With PBEsol, we obtain for orthorhombic ordered PbZr0.5Ti0.5O3 [Pmm2] (+1.6% biaxial strain in the (001) plane) a longest distance from Pb to its first shell of neighbours of 2.961 Å and a strain normal to the (001) plane of -2.020 %.